Ru(0001)-(2×2) with 0.25 ML of O in hcp sites, surface Ru atom (bonded to 9 Ru, and to Cl of the adsorbate; 1.2 Å below the adsorbate-free surface's top heavy atom; one of 2 alike) beside the adsorbed product of the step TiCl4 → TiCl3* + Cl*, coverage 0.99 per nm² by r2SCAN ΔSCF on r2SCAN+rVV10 geometries (remark: its lab check passed, but had no case like this; the product may have lower forms) → Ru 3d5/2 core-electron binding energy (CEBE) from EF on a scale anchored to one measured line 279.60 eV, Ru 3d5/2 BE shift from the substrate signal -0.39 eV, initial-state part of BE(Ru 3d5/2) − BE(substrate Ru 3d5/2) -0.36 eV, relaxation contribution to the Ru 3d5/2 chemical shift with respect to the substrate peak -0.03 eV
clean (110)-oriented RuAl surface, surface Ru atom (bonded to 6 Al and 4 Ru, and to O and C of the adsorbate; 0.1 Å above the adsorbate-free surface's top heavy atom; one of 2 alike) beside reacted Mo(CO)6 (split into C5MoO5 (on Al and Ru) and CO (on Al and Ru)), coverage 1.00 per nm² by RPBE ΔSCF on r2SCAN+rVV10 geometries (remark: its lab check passed, but had no case like this; its calibration, in a metal, may not carry over; other products may be lower) → Ru 3d5/2 core-electron binding energy (CEBE) from EF on a scale anchored to one measured line 278.92 eV